Calculated properties

[PBEsol+U+V (U and V by linear response)] V4O7 [P-1, triclinic], element: V: maximum atomic moment m_max within PBEsol+U+V = 1.49 μB
[PBEsol+U+V (U and V by linear response)] CaFe3Si4O12 [C2, monoclinic], element: Fe: maximum atomic moment m_max within PBEsol+U+V = 3.49 μB
[PBEsol+U+V (U and V by linear response)] MgFeGe2O6 [C2/c], element: Fe: maximum atomic moment m_max within PBEsol+U+V = 3.45 μB
[PBEsol+U+V (U and V by linear response)] Ba3Fe2O5 [Immm, orthorhombic], element: Fe: maximum atomic moment m_max within PBEsol+U+V = 3.33 μB